grain-boundary diffusion of Ru along the Σ11 (113)[1-10] symmetric tilt boundary of fcc Ir
functional: r2SCAN
remark: this method missed its lab check
relative energy of substitutional Ru, referenced to the most stable Ru state there: 0.00 eV
E(Ru_Ir + V_Ir pair) − E(most stable Ru state there): 1.44 eV

AlRu (Pm-3m, No. 221), vacancy-mediated In diffusion, Al-site species + V_Al pair, chemical-potential range cut off by elemental precipitation or spontaneous vacancies, stability against other compounds not imposed
functional: PBEsol on r2SCAN geometries
remark: the same calculation in r2SCAN missed its lab check; a structure wasn't relaxed in its final electronic state; an upper bound; the vacancy wasn't relaxed in its final electronic state; diffusion in real samples may be far faster
Ru-rich activation energy for diffusion via equilibrium vacancies: 5.58 eV
Al-rich activation energy for diffusion via equilibrium vacancies: 6.83 eV

clean Re(0001), ordered monolayer of the carboxylic acid C11H5F17O2 (R-COOH → RCOO* + ½ H2, R = 1H,1H,2H,2H-perfluorodecyl), 2.54 molecules/nm², 1 per cell
functional: BEEF-vdW on rev-vdW-DF2 geometries
remark: this kind of calculation missed its lab check; such changes were mostly too negative
work function change upon coating: 0.21 eV

transition state for protolytic elimination of HCl from VCl4 + (CH3)2NNH2 to form V(CH3N(CH3)NH)Cl3 in the gas phase, S = 1/2 pathway
functional: ωB97X-D3(BJ)
forming H–Cl bond length: 1.52 Å
Mayer bond order of the incipient H···Cl bond: 0.60

ordered In<sub>0.125</sub>Al<sub>0.875</sub>N (Cm, No. 8), Au dopant on an In site, ordered alloy
functional: DD-RSH-CAM
zero-phonon line for electron capture in charge state 0: 2.69 eV
relaxation energy E<sub>rel</sub> (electron capture, initial charge 0): 0.57 eV
average phonon energy for electron capture in charge state 0: 74 meV
classical barrier height E<sub>b</sub> for radiationless electron capture at defect charge 0: 1.98 eV
PL peak position for radiative electron capture by the 0 charge state: 2.12 eV
emission bandwidth at 300 K for electron capture by a center of charge 0: 0.51 eV

clean Ti(0001), surface Ti atom (bonded to 2 H and 9 Ti, and to C of the adsorbate; 0.2 Å above the adsorbate-free surface's top heavy atom; one of 2 alike) beside reacted SiMe3(NHSiMe3) (split into C6H12NSi2 (on Ti) and 7 × H (on Ti)), adsorbed at a surface density of 0.84 × 10¹⁴ per cm²
functional: PBEsol ΔSCF on r2SCAN+rVV10 geometries
remark: its lab check passed, but had no case like this; other products may be lower
Ti 2p3/2 binding energy (referenced to the Fermi level, calibrated to one measured line): 453.97 eV
Ti 2p3/2 chemical shift referenced to the substrate's own Ti 2p3/2 line: 0.24 eV

hydroxylated α-Al<sub>2</sub>O<sub>3</sub>(0001) surface bearing 15.3 bridging OH per nm², reaction O-H* + InMe2(dmp) → O-InMe(dmp)* + CH4 (first ligand exchange; dmp = 3-dimethylaminopropyl), simulation cell of area 1.37 nm²
functional: r2SCAN+rVV10
vacuum-referenced highest occupied level of the unreacted slab: -5.57 eV
lowest unoccupied orbital energy of the unreacted slab on the vacuum scale: -0.60 eV
highest occupied level of the slab relative to the vacuum level after the reaction and removal of any gaseous product: -5.38 eV
lowest unoccupied eigenvalue of the final-state slab (E<sub>vac</sub> = 0, any gas-phase product removed): -0.78 eV

hydroxylated monoclinic HfO2(-111), with 2.3 terminal OH and 2.3 bridging OH per nm², band of the C-H stretch of CH3 bonded to C (mixed with the C-H stretch of CH2 bonded to C and Ga; one mode per cell) at the reacting site after the step O-H* + GaEt3 → O-GaEt2* + C2H6, 1.3 nm² cell
functional: PBEsol
remark: the product may have lower forms
average interatomic distance in the bonds that stretch: 1.106 Å

3C-SiC(001)-2×1 with H on all other surface sites, reaction H(g) + SiH2Cl* → SiH2* + HCl(g) (abstraction by a radical) at a surface Si atom, co-adsorbed H on an adjacent Si, slab supercell with 1.52 nm² surface area per side
functional: rev-vdW-DF2//r2SCAN+rVV10
remark: not checked against measurements
reactant adsorption energy (negative if bound): -0.09 eV
energy change on going from the separated reactants to the separated products: -0.07 eV
reaction energy ΔE, separated reactants → adsorbed products (before desorption): -0.19 eV
E<sub>des</sub> of the gaseous product: 0.12 eV

gaseous SiPh(OMe)3, name: trimethoxy(phenyl)silane
functional: G0W0@ωB97X-D3(BJ)//ωB97X-D3(BJ)
vertical ionization energy from occupied level 19 (counted from the HOMO, degenerate levels as one): 19.5 eV

ordered In<sub>0.25</sub>Al<sub>0.75</sub>P (P-43m, No. 215), Ba dopant on an In site, ordered alloy
functional: r2SCAN
closest barium–phosphorus distance, charge state +1: 2.89 Å
magnitude of the Ba displacement from its lattice site for defect charge +1: 0.82 Å
closest barium–phosphorus distance, charge state 0: 2.85 Å
magnitude of the Ba displacement from its lattice site for defect charge 0: 0.65 Å
closest barium–phosphorus distance, charge state -1: 2.90 Å
magnitude of the Ba displacement from its lattice site for defect charge -1: 0.12 Å

reaction SiN(C(CH3)(NCH(CH3)2))(CH(CH3)2)* → iPr-amd* + Si* on Co/Si-terminated CoSi2(110), iPr-amd: N,N'-diisopropylacetamidinate
functional: harmonic transition-state theory on rev-vdW-DF2
remark: this method missed its lab check on barriers
log10 of the forward rate coefficient in s⁻¹ at 200 °C: 3.3
log10 of the forward rate coefficient in s⁻¹ at 300 °C: 5.0
log10 of the forward rate coefficient in s⁻¹ at 400 °C: 6.2
base-10 logarithm of the per-site reverse rate constant in s⁻¹ at 300 °C and unit coverages: 7.8

aqueous etch step in which H2O cleaves the Ge-Ge bond of Ge(OH)<sub>3</sub>-GeH<sub>3</sub> (cluster model of Ge) with assistance from H<sub>3</sub>PO<sub>4</sub>, microsolvated by 3 extra waters, 1 mol/L etchant, associative route
functional: ωB97M-V/SMD//B3LYP-D4
remark: this method missed its lab check; the change with temperature is unreliable; ωB97M-V's barriers for Ge and SiGe are far above those from measured etch rates
Gibbs free energy barrier at 80 °C (largest rise from the reactants or any preceding minimum): 174.6 kJ mol⁻¹
log10 of the pseudo-first-order Eyring rate constant per bond in s⁻¹ at 80 °C and 1 mol/L etchant: -13.0
Gibbs free energy barrier at 160 °C (largest rise from the reactants or any preceding minimum): 192.8 kJ mol⁻¹
log10 of the pseudo-first-order Eyring rate constant per bond in s⁻¹ at 160 °C and 1 mol/L etchant: -10.3

AlSb (F-43m, No. 216), Ag dopant on an Al site
functional: DD-RSH-CAM
closest silver–antimony distance, charge state 0: 2.70 Å
magnitude of the Ag displacement from its lattice site for defect charge 0: 0.02 Å
closest silver–antimony distance, charge state -1: 2.68 Å
magnitude of the Ag displacement from its lattice site for defect charge -1: 0.01 Å
closest silver–antimony distance, charge state -2: 2.67 Å
magnitude of the Ag displacement from its lattice site for defect charge -2: 0.01 Å

amorphous InGaZnO<sub>4</sub> cooled from the melt at 3 K/ps, O atom (bonded to 2 In and 2 Ga at 1.83 to 2.39 Å), pristine structure from quench run 6
functional: LAK on r2SCAN geometries
remark: such values missed their lab check; a learned potential made the glass
¹⁷O C_Q: -3.14 MHz

Q³ α-cristobalite SiO<sub>2</sub>(101) surface (4.9 SiOH nm⁻²), band of the O-H stretch of weakly hydrogen-bonded OH bonded to Mg and Si (one mode per cell) at the reacting site after the step Mg-O-H* + Hf(NMe2)4 → Mg-O-Hf(NMe2)3* + HNMe2 (earlier: MgCp2 binds at O-H and loses Cp as CpH, then H2O replaces the grafted group's Cp with OH, releasing CpH), simulation cell of 1.6 nm²
functional: r2SCAN+rVV10
remark: the product may have lower forms
average interatomic distance in the bonds that stretch: 0.971 Å
Cartesian interatomic force constant along the bond: 46.0 eV/Å²
H···O hydrogen-bond length: 2.39 Å